Calculated properties

We ran r2SCAN+rVV10 on a lone W adatom on 3% biaxially compressed Cu(111) and found that its distance to the nearest Cu atom (at the easiest hop's saddle) is 2.48 Å, its height above the clean surface's outermost atom (at the easiest hop's saddle) is 1.99 Å, its Bader charge (at the easiest hop's saddle) is 0.30 e and its magnitude of its Hirshfeld spin moment (at the easiest hop's saddle) is 3.82 μB.